DFT (r2SCAN) predicts that Hf10In3Sb3 [P-62m, no. 189] has a total magnetic moment per atom of 0.0 Bohr magnetons per atom.
DFT (r2SCAN) gives LaBeGe [P-6m2, no. 187] a largest atom-resolved magnetic moment of 0.21 μB, a saturation magnetization of 0.14 T, a Fermi-level spin polarization magnitude of 33 % and a magnetic energy difference ΔE = E_other − EFM (lowest-energy other order) of 50.9 meV per magnetic atom.